First-principles data

Crystal & Symmetry & Case & Theory & Result \\
\hline
LiScSiO4 & Pnma & - & r2SCAN shifted to the HSE06 gap & long-wavelength refractive index 1.74; optical permittivity ε_opt 3.03; refractive index at a wavelength of 589 nm 1.76; zero-frequency electronic birefringence Δn(0) 0.033; birefringence at 589 nm 0.036; Abbe's number 56 \\
tetragonal ordered Y3Mg0.5Zn0.5 & I4/mmm & - & DFT (r2SCAN) & D(E_F) 0.89 per eV per atom \\
hexagonal ZrIrGe & P-62m & - & DFT (r2SCAN) & formation energy per atom -0.96 eV atom⁻¹ \\
hexagonal ScCo2Sn & P63/mmc & - & DFT (r2SCAN) & average net Bader charge per Sc atom 1.47 e; average net Bader charge per Co atom -0.61 e; average net Bader charge per Sn atom -0.25 e \\
orthorhombic Hf3InC & Cmcm & - & DFT (r2SCAN) & resistivity–mean free path product along the worst axis 37.5 ×10⁻¹⁶ Ω m² \\
rhombohedral ordered Mg0.5Cd0.5Po & R3m & - & r2SCAN+rVV10 & electron band mass 0.06 m₀ \\
tetragonal YMg4In2 & P42/mnm & - & DFT (r2SCAN) & resistivity–mean free path product along the worst axis 20.0 ×10⁻¹⁶ Ω m² \\
orthorhombic La7Ir2Te2 & Imm2 & - & DFT (r2SCAN) & cell volume per atom 31.6 Å³ per atom \\
monoclinic Ca2PtGe3 & Cm & - & DFT (r2SCAN) & interband ε_2 averaged over 800–2500 nm 28 \\
Zr2NiAl3 & R-3m & - & DFT (r2SCAN) & average net Bader charge per Zr atom 1.11 e; average net Bader charge per Ni atom -1.99 e; average net Bader charge per Al atom -0.07 e \\
Pd3Pt4Al2 & C2/m & - & DFT (r2SCAN) & imaginary part of the interband dielectric function at 0.5 eV 90; imaginary part of the interband dielectric function at 0.75 eV 57; imaginary part of the interband dielectric function at 1 eV 45; imaginary part of the interband dielectric function at 1.25 eV 37; imaginary part of the interband dielectric function at 1.5 eV 35; imaginary part of the interband dielectric function at 2 eV 27 \\
orthorhombic YFe6Sn6 & Immm & - & DFT (r2SCAN) & Y 4d electron count per atom (filled states) 2.5; yttrium 4d band centre (filled states only, Fermi level at zero) -2.86 eV; Fe 3d electron count per atom (filled states) 6.8; iron 3d band centre (filled states only, Fermi level at zero) -2.88 eV; Sn 5s electron count per atom (filled states) 1.4; tin 5s band centre (filled states only, Fermi level at zero) -8.08 eV \\
monoclinic Zr8Fe2Rh & C2/m & - & DFT (r2SCAN) & 4d-projected local density of states at the Fermi level per eV per zirconium atom 0.63; 3d-projected local density of states at the Fermi level per eV per iron atom 0.49; 4d-projected local density of states at the Fermi level per eV per rhodium atom 0.36 \\
rhombohedral Sc3Fe7Al2 & R-3m & - & DFT (r2SCAN) & D(E_F) 0.57 per eV per atom \\
Rb4KU3O12 & Im-3m & - & DFT (r2SCAN) & cell volume per atom 17.3 Å³ per atom \\
C18H15Cl6NO5 & P1 & - & r2SCAN+rVV10 & elastic modulus c24 0.5 GPa; elastic modulus c25 0.6 GPa; elastic modulus c26 -1.6 GPa; elastic modulus c34 -2.7 GPa; elastic modulus c35 -4.6 GPa; elastic modulus c36 2.3 GPa \\
tetragonal Pd4CuZn5 & P4/mmm & - & DFT (r2SCAN) & mean Bader basin volume V_Bader of Pd 16.6 Å3; mean Bader basin volume V_Bader of Cu 12.8 Å3; mean Bader basin volume V_Bader of Zn 11.4 Å3 \\
rhombohedral YScSb2 & R-3m & 121Sb Mössbauer parameters & r2SCAN+rVV10 & Sb IS vs. InSb 1.37 mm/s; eQV_zz(Sb) -0.13 mm/s; zz component of the Sb electric-field-gradient tensor in its principal axis system 0.30 ×10²¹ V/m²; asymmetry parameter of the electric field gradient at Sb 0.00 \\
trigonal CuRu2O6 & P321 & - & DFT (r2SCAN) & Ru–O nearest-neighbor distance 1.91 Å; Cu–O nearest-neighbor distance 1.96 Å \\
CsCeF6 & P42/m & - & DFT (r2SCAN) & cell volume per atom 21.0 Å³ per atom \\
monoclinic KAuAt4O12 & C2 & - & DFT (r2SCAN) & formation energy per atom -0.51 eV atom⁻¹ \\
PtTeCl & P42/mmc & - & r2SCAN+rVV10 & 5d-projected local density of states at the Fermi level per eV per platinum atom 0.26; 5s-projected local density of states at the Fermi level per eV per tellurium atom 0.007; 5p-projected local density of states at the Fermi level per eV per tellurium atom 0.36; 3p-projected local density of states at the Fermi level per eV per chlorine atom 0.086 \\
tetragonal TiPd2Pt & P4/mmm & - & DFT (r2SCAN) & average net Bader charge per Ti atom 1.63 e; average net Bader charge per Pd atom -0.39 e; average net Bader charge per Pt atom -0.85 e \\
WCo5Ga4 & P4/mmm & - & DFT (r2SCAN) & 5d-projected local density of states at the Fermi level per eV per tungsten atom 0.53; 3d-projected local density of states at the Fermi level per eV per cobalt atom 0.32; 4s-projected local density of states at the Fermi level per eV per gallium atom 0.009; 4p-projected local density of states at the Fermi level per eV per gallium atom 0.084 \\